DFT results

r²SCAN predicts that tetragonal TaAl3 (tantalum trialuminide) (I4/mmm, #139) (D022 lattice held at a constant hydrostatic pressure of 8 GPa and strained in tension along [001], other stresses relaxed, stress and strain counted from the state at pressure) has a true tensile stress at 1% strain of 3.21 GPa, a true tensile stress at 2.5% strain of 7.82 GPa, a true tensile stress at 5% strain of 14.9 GPa, a true tensile stress at 7.5% strain of 21.3 GPa, a true tensile stress at 10% strain of 26.8 GPa and a true tensile stress at 12.5% strain of 31.3 GPa.
GGA-PBEsol predicts that hexagonal ZnO (zinc(II) oxide) (P6_3mc, #186) (B4 phase, fixed isotropic pressure 4 GPa, tensile axis [0001], all other stresses relaxed, hydrostatic state as the reference for stress and strain) has a true tensile stress at 15% strain of 28.2 GPa, a true tensile stress at 17.5% strain of 32.5 GPa, a true tensile stress at 20% strain of 34.3 GPa and a true tensile stress at 20.6% strain of 33.8 GPa.